{"formula": "InCo4O8", "sg": "F-43m", "case": "(001) surface plane, t_film = 8.1 Å", "xc": "DFT-r2SCAN", "theoretical VBM–CBM gap [eV]": 0.00}
{"formula": "KRbCl4F2", "sg": "P4/mmm", "xc": "HSE12", "theoretical VBM–CBM gap [eV]": 4.70}
{"formula": "Nb2Ta9", "sg": "C2/m", "case": "(110) surface plane, t_film = 8.9 Å", "xc": "DFT-r2SCAN", "theoretical VBM–CBM gap [eV]": 0.00}
{"formula": "Ga3InZn4Zr8", "sg": "Immm", "xc": "DFT-r2SCAN", "theoretical VBM–CBM gap [eV]": 0.00}